Simulation summary

An O atom (bonded to 2 In and 2 Zn; 2.86 Å from the defect) at an O vacancy holding one H (charge -1; as H on metal; the missing O was bonded to 2 In, 1 Ga and 1 Zn; nearest metals In at 1.3 Å, In at 2.1 Å, Ga at 2.3 Å, Zn at 2.7 Å and Ga at 3.4 Å) in a-InGaZnO4 obtained at a quenching rate of 3 K ps⁻¹ was studied in r²SCAN (remark: such values missed their lab check; a learned potential made the glass; metals trap two of the electrons, and in HSE06 such forms are almost never as stable as charge +1), where its ¹⁷O quadrupole coupling C_Q (eQV_zz/h) equals 3.12 MHz and its ηQ equals 0.33.